hybrid DFT (HSE06) gives Fr<sub>2</sub>ZnH<sub>4</sub> (space group I4/mmm) (remark: doubtful: it includes the strain energy of another functional's geometry) a heat of formation of -0.06 eV per atom.
DFT (LDA) predicts that Ba<sub>2</sub>InPO<sub>6</sub> (space group Fm-3m) has a V/N of 12.1 Å3/atom.
DFT (PBEsol) gives BaYPd<sub>2</sub>Ga<sub>2</sub> (space group P-3m1) a stiffness matrix element C33 of 68.45 GPa, a stiffness matrix element C44 of 12.54 GPa, a ħω_p (directional average) of 4.244 eV, a bare in-plane plasma frequency ω<sub>p</sub>,ab of 4.788 eV, a free-carrier plasma energy in the c direction of 2.860 eV and a ρ × λ (directional average) of 14.28 10⁻¹⁶ Ω m².
DFT (LDA) predicts that TiRu<sub>5</sub>Al<sub>4</sub> (space group P4/mmm) (remark: doubtful: it includes the strain energy of another functional's geometry) has a heat of formation of -0.65 eV per atom.
DFT (r2SCAN) predicts that InAl<sub>2</sub>NP<sub>2</sub> (space group I-4m2) (-3% uniaxial strain along [001]) has a V/N of 17.6 Å3/atom.
DFT (r2SCAN) gives NiAgIn4 (space group P4/mmm) (at 6 GPa) a unit cell dimension a of 4.323 Å, a c of 6.484 Å, a theoretical density of 8.575 g/cm^3, an average nearest-neighbor distance ⟨d<sub>NN</sub>⟩ of 2.650 Å, a shortest Ni–neighbor distance in the first coordination shell of 2.623 Å and a maximum distance from Ni to its first-shell neighbors of 2.623 Å.
MACE-MPA-0+D3(BJ) (machine-learned potential) gives CsLiZnSe<sub>2</sub> (space group I-4m2) a heat of formation of -1.13 eV per atom.
SCAN predicts that W<sub>2</sub>IrCo (space group I4/mmm) (on the lattice of W2IrRh) has a density of states within about 0.2 eV of the Fermi energy of 0.462 states/eV per atom, a mean carrier speed at the Fermi energy of 6.149 10⁵ m/s, a degree of spin polarisation around E<sub>F</sub> of -13.06 % and a maximum spin magnetic moment on a single atom of 1.100 Bohr magnetons.
HISS gives MnAlGe (manganese aluminum germanide) (space group I4mm) (remark: without LO-TO splitting) an ω<sub>max</sub>(Γ) of 445 cm⁻¹.
hybrid DFT (HSE06) gives W<sub>2</sub>MoGeC<sub>4</sub> (space group P3m1) a V/N of 12.4 Å3/atom.
DFT (PBEsol) predicts that AcInSe<sub>2</sub> (space group R-3m) has a calculated band gap of 1.07 eV.
DFT (r2SCAN) gives CaZrGe<sub>2</sub>O<sub>7</sub> (space group C2) a mean interatomic distance between germanium and its 4 nearest neighbouring atoms of 1.751 Å.